DFT results

Nb2MoNi [Fm-3m] was studied in hybrid DFT (HSE06) (remark: doubtful: the cells may be in different spin or electronic states, so their differences needn't come from the stated change), where its elastic constant C44 equals 74.06 GPa. Ir7Ni2 [P-31m] was studied in MACE-MPA-0 (machine-learned potential), where its elastic constant C44 equals 149.0 GPa, its Poisson's ratio (Hill average) equals 0.288, its longitudinal speed of sound in a polycrystal equals 5.477 km/s, its transverse speed of sound in a polycrystal equals 2.986 km/s and its elastic Debye temperature equals 412.9 K.